r²SCAN+rVV10//rev-vdW-DF2 predicts that the elementary step Al(N(CH3)2)Br* → N(CH3)2* + AlBr* on Al3Ta(110) (Al termination) (remark: the same calculation in rev-vdW-DF2 missed its lab check) has an activation barrier from the adsorbed reactant of 1.26 eV.

optB88-vdW//rev-vdW-DF2 gives SiH3OC(CH3)(CHC(CH3)(O))* → acac* + SiH3* on the Si-terminated IrSi(011) surface (b < a < c) (acac: acetylacetonate) (remark: the same calculation in rev-vdW-DF2 missed its lab check; a lower, chelated state may have been missed; the path may rise further; it probably has a faster way to split; only an estimate, as no saddle converged; further bonds break past the saddle) an activation barrier from the adsorbed reactant of 1.05 eV.

r²SCAN+rVV10//rev-vdW-DF2 predicts that Al(CH3CH(CH2)CH3)3Br* → Al(CH3CH(CH2)CH3)2Br* + CH3CH(CH2)CH3* on the Al/Sc-terminated Al3Sc(111) surface (remark: the same calculation in rev-vdW-DF2 missed its lab check) has an activation barrier from the adsorbed reactant of 0.57 eV.

rev-vdW-DF2 gives the reaction Ru(CH2CHCHCH2)(PhEt)* → Ru(CH2CHCHCH)(PhEt)* + H* on Ru(0001) precovered with 3.8 NH per nm² (1.59 nm² cell, PhEt: ethylbenzene) (remark: this method missed its lab check on clean surfaces' barriers) an activation barrier from the adsorbed reactant of 0.41 eV, an energy of the transition state relative to the gas-phase reactant of -1.69 eV and an energy of the transition state less that on the clean surface, both relative to the gas of 1.21 eV.